DFT results

With PBEsol on r²SCAN geometries, we obtain for Pt interstitial in a-Zr41Si11N48 (geometry-optimized from the largest cavities, site average) (remark: not checked against measurements; a learned potential made the glass) a solution energy (against bulk Pt) of -0.62 eV.
Calculations on Ir interstitial in a-GeS2 (charge state q = 0, lowest-energy site per supercell, averaged over supercells) with r²SCAN+rVV10 on r²SCAN geometries (remark: not checked against measurements; a learned potential made the glass; the guest binds to a flaw of the glass in some cells) yield a solution energy (against bulk Ir) of -0.02 eV and a solution energy (against a free Ir atom) of -7.60 eV.
Calculations on interstitial Nb in NiSi2 (space group Fm-3m) with RPBE on r²SCAN geometries (remark: not checked against measurements) yield a solution energy (against bulk Nb) of -0.08 eV.
Calculations on Si-site Ca in RhSi (space group #62) with DFT (r2SCAN) (remark: not checked against measurements) yield a solution energy (against bulk Ca and bulk Si) of 2.66 eV.
Calculations on Sb interstitial in a-La2O3 (charge +3, Fermi level at the gap centre, ⟨lowest-energy site⟩ averaged over the simulation cells) with r²SCAN+rVV10 on r²SCAN geometries (remark: not checked against measurements; a learned potential made the glass; the glass settled further in some cells) yield a solution energy (against bulk Sb) of -0.86 eV and a solution energy (against a free Sb atom) of -3.65 eV.
Calculations on Ru-site Na in Ru2Al3 (space group #139) (chemical potentials bounded by the elemental phases or spontaneous vacancy formation, competing compounds not considered) with DFT (r2SCAN) (remark: not checked against measurements) yield a solution energy (Ru-rich, Na from bulk Na) of 3.56 eV and a solution energy (Al-rich, Na from bulk Na) of 1.64 eV.
With RPBE on r²SCAN geometries, we obtain for Si-site K in Pd2Si (space group #189) (lowest of the nonequivalent sites, elemental-reference or zero-vacancy-energy bounds for the rich limits, equilibrium with other compounds disregarded) (remark: not checked against measurements) a solution energy (Pd-rich, K from bulk K) of 1.44 eV and a solution energy (Si-rich, K from bulk K) of 3.42 eV.
Calculations on an extra rhodium atom in a borosilicate glass with four B to 15 Si atoms (charge +2, Fermi level at the gap centre, ⟨lowest-energy site⟩ averaged over the simulation cells) with DD-PBE0 on r²SCAN geometries (remark: not checked against measurements; the glass is a bond-switching model) yield a solution energy (against a free Rh atom) of 0.37 eV.